{"formula": "reduced-density amorphous InGaZnO4 (ρ = 5.24 g cm⁻³)", "case": "O atom (bonded to 1 In and 3 Zn; 2.84 Å from the defect) at an O vacancy holding two H (charge +2; as one H on metal and a hydroxyl; the missing O was bonded to 1 In, 1 Ga and 1 Zn; nearest metals Ga at 1.6 Å, Zn at 2.0 Å, Zn at 3.0 Å, In at 3.0 Å and In at 3.6 Å)", "xc": "HSE06 on r2SCAN geometries", "remark": "such values missed their lab check; a learned potential made the glass", "NQCC C_Q for ¹⁷O [MHz]": 2.78}
{"formula": "α-cristobalite SiO2(101) surface with 4.9 single silanol groups per nm²", "case": "band of the Si-I stretch of I bonded to Si (mixed with the skeletal bend at SiH2 bonded to I and O; one mode per cell) at the reacting site after the step O-H* + SiH2I2 → O-SiH2I* + HI, cell area 1.6 nm²", "xc": "r2SCAN+rVV10", "remark": "the product may have lower forms", "average length of the stretching bonds [Å]": 2.470, "longitudinal Cartesian force constant between the bonded atoms [eV/Å²]": 8.1}